At the r2SCAN meta-GGA level, Ti₆PdGe (Pm-3) shows a closest Ti–Ti contact distance of 2.48 Å, a nearest-neighbour bond length d(Ti–Pd) of 2.81 Å and a nearest-neighbour bond length d(Ti–Ge) of 2.83 Å.
At the r2SCAN meta-GGA level, O1-LiTiS₂ shows a mean atomic spin moment of titanium including its induced spin density of 0.88 μB.
At the r2SCAN meta-GGA level, La₂Ni₂Rh (Immm) shows a volume-normalised absorption cross-section of a small spherical particle in water over 400–700 nm of 12 μm²/μm³ and a volume-normalised absorption cross-section of a small spherical particle in water over 700–1350 nm of 4.6 μm²/μm³.
At the r²SCAN shifted to the HSE06 gap level, LaTeO4Cl (C2/m) shows a long-wavelength index of refraction of 1.81, an ε_inf of 3.27, a RI at 589 nm of 1.85, a long-wavelength birefringence of 0.114, a Δn(589 nm) of 0.130 and an Abbe number V_d of 28.